Simulation summary

GGA-PBEsol run on BTO [No. 221], at the lattice parameters of BaSnO3 finished: νH = 0.192, speed of sound (longitudinal, polycrystalline) = 6.308 km s⁻¹, transverse elastic wave velocity in the polycrystal = 3.893 km s⁻¹, Debye temperature from elastic wave velocities = 530.3 K [lab value: unstrained BaTiO3 (P4mm): Poisson's ratio 0.31 (ceramic, density 5.5 g/cm3), longitudinal speed of sound 5.5 km/s, transverse speed of sound 3160 m/s (298 K, poled ceramic, constant D)]
GGA-PBEsol run on TaVS2Se2, sheet, on the lattice of TaNbS2Se2 (remark: doubtful) finished: DOS within ~0.2 eV of EF = 0.500 states/eV per atom